Computed values

According to DD-PBE0 on HSE06 geometries, a pair made of a C-for-Si substitution and a C-for-O substitution (C(Si)–C(O)) in quartz (SiO2) (space group P3_221) (charge state -1, total spin 1/2, approximate point group C1) (remark: this charge is never the stable one) has a total spin population on the C atoms of 0.84 electrons, a total spin population on the O atoms of 0.13 electrons and a total spin population on the Si atoms of 0.03 electrons.

According to PBEsol on HSE06 geometries, interstitial O in InGaZnO4 (space group P2/m) (Ga and Zn ordered in rows, charge -1, spin 1/2, about Cs symmetry, nucleus: In with 6 O at 2.12 to 2.24 Å, 5.96 Å from the atom with the most spin, mean of 2 alike) (remark: this charge is never the stable one; the state is in doubt) has an e²Qq/h of ¹¹⁵In of 177 MHz and an integrated spin magnetization in the atom's Voronoi volume of 0.001 electrons.

According to transition-state theory on r2SCAN+rVV10, the reaction RuO4 → RuO3* + O* at a full inhibitor layer of methanethiol (bound by MeSH → CH3S* + ½ H2; 6.3 per nm²) on clean (0001) surface of ruthenium (cell footprint 1.57 nm², gas pressure set to 10 Pa) (remark: not checked against measurements; an unconfirmed saddle; other bonds change too; the adsorbed precursor is ionized, so this holds only at about one per cell; the inhibitors move aside, over an unknown barrier; with estimated vibrations) has a base-10 logarithm of the per-site net rate in s⁻¹ at 150 °C, assuming no competing reactions of 4.3, a base-10 logarithm of the per-site net rate in s⁻¹ at 250 °C, assuming no competing reactions of 4.3 and a base-10 logarithm of the per-site net rate in s⁻¹ at 350 °C, assuming no competing reactions of 4.2.

According to RPBE on rescaled r2SCAN geometries, an added nitrogen atom in amorphous MoN (averaged over cells, excluding ZPE) (remark: not checked against measurements; a most stable site has a host atom moved to another place, and a lower one may have been missed; a learned potential made the glass) has a solution energy per atom at the most stable site relative to N2 gas of -0.12 eV.

According to r2SCAN meta-GGA, an O atom (neighbours Zn at 1.88 Å (which has 3 O), Zn at 1.89 Å (4 O), In at 2.04 Å (5 O); 2.84 Å from the defect) at an O vacancy (charge +1; the missing O was bonded to 4 Zn; nearest metals Zn at 1.8 Å, Zn at 2.1 Å, Zn at 2.7 Å, Zn at 2.8 Å and Ga at 3.5 Å) in a-In–Ga–Zn–O with cation ratio In:Ga:Zn = 1:3:6 (remark: a learned potential made the glass; this form is never the stable one in HSE06) has a s-orbital spin population in the atom's PAW sphere of 0.005 electrons and an on-site p spin magnetisation within the PAW radius of 0.034 electrons.

At the scalar-relativistic MP2 level, an isolated neutral Al–Ga atom pair (zero of energy at infinitely separated atoms, lowest electronic state obtained) (remark: not checked against measurements) shows an energy relative to the separated atoms at R = 1.8 Å of 1.520 eV, an energy relative to the separated atoms at R = 2 Å of -0.349 eV and an energy relative to the separated atoms at R = 2.2 Å of -1.098 eV.

According to r2SCAN meta-GGA, an ordered alloy with Y on 1 of 2 Al sites in AlN (space group P63mc) (wurtzite structure, neutral AlYN2 cell of symmetry P3m1, Y fills whole (0001) planes, in shear on (10-10) along [-12-10], other stresses relaxed) has a d(Al–N) of the most stretched bond at shear strain γ = 0% of 2.061 Å, a d(Al–N) of the most stretched bond at shear strain γ = 1.4% of 2.074 Å, a d(Al–N) of the most stretched bond at shear strain γ = 3.5% of 2.097 Å, a d(Al–N) of the most stretched bond at shear strain γ = 7% of 2.136 Å, a d(Al–N) of the most stretched bond at shear strain γ = 10.5% of 2.175 Å and a d(Al–N) of the most stretched bond at shear strain γ = 12.2% of 2.194 Å.

According to PBEsol on rescaled r2SCAN geometries, C at an interstitial site (C(i)) in cubic Al3Sc (space group Pm-3m) (energetically preferred site, C with 4 Al and 2 Sc neighbors, CH4 as the C source, H2 released) (remark: not checked against measurements) has a heat of solution without zero-point correction of 2.35 eV and a dissolution energy with r2SCAN zero-point correction of 1.81 eV.

At the r2SCAN meta-GGA level, BaMg2Pb2 (space group P4/nmm) shows a lattice constant a of 4.992 Å and a unit-cell edge length c of 12.279 Å. Experiment gives it a = 5, c = 12.11 Å (CaBe2Ge2 type, X-ray diffraction).

At the PBE0-D3(BJ)//ωB97X-D3(BJ) level, the reactant complex of the gas-phase reaction HfCp2Cl2 + C6H5OH → Hf(OC6H5)CpCl2 + CpH (singlet; second reactant: a molecular model of a phenolic hydroxyl; surface modeled: an oxidised carbon mask, or a resist) (remark: not checked against measurements) shows an enthalpy relative to the separated reactants at 298 K of -35.5 kJ mol⁻¹.

At the HSE06 hybrid DFT level, Zr at a substitutional site (Zr(C)) in cubic diamond (C) (remark: not converged with the cell's size) shows a zero-phonon line for hole capture in charge state -1 of 4.79 eV, a structural relaxation energy after a defect of charge -1 captures a hole of 0.26 eV, an average phonon energy ⟨ħω⟩ for hole trapping at a defect of charge -1 of 45 meV, a classical nonradiative hole-trapping barrier (defect charge -1 before capture) of 19.34 eV, a free-to-bound emission peak (radiative hole capture, initial q = -1) of 4.52 eV and a luminescence band width at 300 K for capture of a hole by the defect with charge -1 of 0.31 eV.

According to CCSD(T)//ωB97X-D3(BJ), the gas-phase ion-pair formation e⁻ + Fe(C4H6) → Fe⁻ + 1,3-C4H6⁺ + e⁻ (ligand: butadiene) (remark: not checked against measurements) has a minimum energy thermochemically required for the reaction at 0 K of 10.03 eV.

According to B3LYP-D4/C-PCM with no outer waters, aqueous-phase [Ni(C2H2N3)(H2O)5]+ (octahedral, triplet, ligand bound by 1 ring N; ligand, in any protonation state: 1,2,3-triazole) has a length of the bond between Ni and the ring N of the ligand of 2.009 Å, a minimum Ni–O(H2O) bond distance of 2.093 Å and a longest Ni–O(aqua) distance of 2.118 Å.

According to DFT (PBEsol), a cluster of 2 Ni atoms on adsorbate-free tetragonal W2N(001) isostructural with β-Mo2N (most stable flat-lying geometry) (remark: the surface is metastable, as it has a lower form) has a min. d(Ni–Ni), intracluster of 2.35 Å, a shortest interatomic distance to N in the surface of 1.81 Å, a sum of the Bader charges of the cluster atoms of -0.46 e, a Hirshfeld net spin population N↑ − N↓ of the cluster of 0.0 μ_B and a cluster/support interaction energy with the isolated cluster kept at its adsorbed geometry (positive for attraction) of 7.21 eV.

According to r2SCAN+rVV10, rutile TiO2 with 1 La for Ti and 1 F for O in 8 formula units (lowest arrangement found, stress-free, space group P1) (remark: not checked against measurements; the rutile cell is partly reconstructed) has an average bond length dav of Ti of 1.920 Å, a shortest Ti–X bond (X = any bonded atom) of 1.775 Å, an effective coordination number of Ti of 5.3, a largest titanium shift from the ideal position of 0.58 Å, an average bond length dav of La of 2.363 Å and a shortest La–X bond (X = any bonded atom) of 2.289 Å.

According to LAK + Boltzmann transport with a constant mean free path, tetragonal Ba2Bi (space group I4/mmm) (crystal structure from r2SCAN) (remark: not checked against measurements; without dispersion, so weakly bound layers or chains may lie too far apart) has a transverse ordinary magnetoresistance Δρ/ρ0 (three-axis mean, B × mean free path = 100 T·nm) of 4.9 %, a transverse ordinary magnetoresistance Δρ/ρ0 (three-axis mean, B × mean free path = 1000 T·nm) of 110 %, a longitudinal orbital magnetoresistance Δρ/ρ at Bℓ = 100 T nm, averaged over three axes of 2.7 % and a longitudinal orbital magnetoresistance Δρ/ρ at Bℓ = 1000 T nm, averaged over three axes of 30 %.

At the r2SCAN meta-GGA level, an O atom (bonded to 1 In, 1 Ga and 2 Zn at 1.91 to 2.23 Å) in a-In–Ga–Zn–O with cation ratio In:Ga:Zn = 1:3:2 (pristine, quenched model 5) (remark: such values missed their lab check; a learned potential made the glass) shows a ¹⁷O quadrupole coupling C_Q (eQV_zz/h) of 3.06 MHz and an asymmetry parameter η of the electric field gradient tensor of 0.71.

At the B3LYP-D4/C-PCM level, aqueous Si–N cleavage of the Si(OH)3-NHSiH3 cluster model of SiN_x with water as the reactant and H3PO4 as the promoter (associative attack at 1 molar etchant, with 3 more water molecules included explicitly) (remark: this method missed its lab check; ωB97M-V's Si-N barriers are far below those from measured etch rates) shows a G(top) − G(bottom) at 25 °C for the two points that set the ωB97M-V barrier of 37.7 kJ mol⁻¹.

At the r2SCAN+rVV10 level, an inhibitor layer of pyrrole (bound by pyrrole → C4H4N* + H*, opening a bond of the surface) on a-Si3N4 with 4.3 NH2/nm² and 4.3 NH/nm² (grafting density 0.9 molecules/nm², 1.16 nm² simulation cell) (remark: one patch of a glass that a learned potential made; sensitive to the site; the slab has a lower form; this layer may not form) shows a slab HOMO energy vs. vacuum of -5.07 eV and an E_CBM − E_vac of the slab of -0.99 eV.

According to r2SCAN meta-GGA, F at the coherent interface of Ir(111) with Ru(0001) (substituting for Ir 0.2 Å from the interface plane, one solute atom per 0.77 nm², matched at 1:1 surface cells, rotated by 0°, Ru strained by 0.5% and 0.5%) (remark: not checked against measurements; an idealized interface, with no sites tried inside the Ru) has a segregation energy relative to a substitutional site in bulk Ir (negative = favorable segregation) of -0.43 eV.

According to r2SCAN+rVV10, the reaction HfCp2Cl2 → Hf(C5H5)Cl2* + C5H5* (HfCp2Cl2 = dichlorobis(cyclopentadienyl)hafnium) on clean (111) surface of copper (cell footprint 0.88 nm²) (remark: crowded by its periodic images; the saddle covers only part of the step) has a qB(reacting Hf, TS) from Bader charge analysis of 2.04 e.

At the r2SCAN-D4//ωB97X-D3(BJ) level, the CF3S⁺ (rearranged) + H + 2e⁻ channel in the electron ionization of gas-phase CF3SH (parent molecule: trifluoromethanethiol) (remark: not checked against measurements) shows a minimum energy thermochemically required for the reaction at 0 K of 13.04 eV.

At the r2SCAN-D4//ωB97X-D3(BJ) level, gaseous tBu (name: tert-butyl radical) (remark: not checked against measurements) shows a vertical ionization potential of 7.17 eV.

At the ωB97M-V/SMD//B3LYP-D4 with 12 explicit outer waters level, the formation of [Cu(C6H12NO4)(H2O)] and 3 H2O from [Cu(H2O)4]⁺ and C6H12NO4⁻ in aqueous solution (ligand, in any protonation state: bicinate) (remark: this method missed its lab check; the method's mean absolute error on like measurements is 1.8 log units) shows a lg K for complex formation at 25 °C of 5.5 and a standard reaction Gibbs energy at 25 °C of -31.6 kJ mol⁻¹.

According to HSE06 hybrid DFT, the O2 interstitial in amorphous In-Ga oxide with a cation ratio of In:Ga = 1:1 (site beside a cavity, triplet O2 when q = 0, no metal–O bond at either end, n-type limit with EF at the CBM, vs. O2 gas) (remark: a learned potential made the glass; not checked against measurements, and a related check on crystals missed; without dispersion; one site in one model) has a formation energy in charge state 0 of 1.27 eV, a formation energy in charge state -1 of 0.73 eV and a formation energy in charge state -2 of 0.22 eV.

At the r2SCAN meta-GGA level, La-substituted wurtzite AlN (33.3% cation-site substitution) (film orientation (0001), +1% biaxial strain, Al32La16N48 simulation cell, one quasi-random structure) (remark: not checked against measurements) shows an a of 3.420 Å and a unit-cell edge c of 5.365 Å.

According to ωB97M-V/C-PCM//B3LYP-D4, the aqueous cleavage of the Si-C bond of Si(OH)3-CH2SiH3 (a cluster model of SiC or SiCO) by HF with H3O⁺ (3 further explicit waters, etchant at 1 mol/L, its parts already together, dissociative path) (remark: this method missed its lab check; no saddle was found, so a constrained structure stands in for it) has a Gibbs energy of the second transition state relative to the separated reactants (Si-C breaks, 25 °C) of 134.0 kJ/mol.

At the DFT (PBEsol) level, the C54 TiSi2(001) / 7 atomic planes of Ta-terminated rock-salt TaN(111) / C54 TiSi2(001) junction (stack order bottom-up, domain matching of 3:7:3 surface cells, strains within 0.4%, in-plane rotations of close-packed directions of 18° and 18° across successive interfaces, axis convention a < b < c) (remark: the same calculation in r2SCAN missed its lab check; an idealized interface; a lower structure may exist) shows a work of adhesion between TaN and upper TiSi2 of 4.56 J m⁻².

At the HSE06 on r2SCAN geometries level, R3m InGaZnO4 with 11.1% of the Zn atoms replaced by Al (1.4×10²¹ cm⁻³) (layered Ga/Zn ordering, periodically repeated neutral impurities, r2SCAN lattice of the pure host crystal, spin-orbit coupling not included) (remark: not checked against measurements) shows a number of conduction electrons per impurity atom of 1 and a computed bandgap of the undoped material of 2.995 eV.

At the HISS level, an O vacancy with added F near the interface of amorphous HfO2 on amorphous In2O3 (2.4 Å into the amorphous In2O3 from interface 1) (remark: one site in one model; a lower structure may be missing; not checked against measurements) shows a reaction energy for defect passivation using F2 molecules as source or sink of atoms, Fermi level at the middle of the amorphous In2O3 band gap (exothermic negative) of -2.83 eV and a ΔE of the reaction defect + HF → passivated defect + 1/2 H2 at EF = midgap of amorphous In2O3 (ΔE < 0 exothermic) of 0.21 eV.

According to r2SCAN meta-GGA, an O atom (bonded to 1 In, 1 Ga and 1 Zn; 3.55 Å from the defect) at an O vacancy (charge 0; the missing O was bonded to 2 In and 1 Ga; nearest metals Ga at 1.4 Å, In at 1.8 Å, In at 2.3 Å, Zn at 2.7 Å and Zn at 3.4 Å) in a-In–Ga–Zn–O with cation ratio In:Ga:Zn = 4:2:3 (remark: such values missed their lab check; a learned potential made the glass) has a ¹⁷O quadrupole coupling C_Q (eQV_zz/h) of 5.93 MHz and an asymmetry parameter η of the electric field gradient tensor of 0.10.

According to RPBE//rev-vdW-DF2, the elementary step SiH3N(CH3)2* + * → N(CH3)2* + SiH3* on Mo(321) (remark: it probably has a faster way to split) has an intrinsic activation energy of the surface step, from the adsorbed reactant of 0.18 eV and a transition-state level on the energy profile, with the gas-phase reactant as zero of -1.53 eV.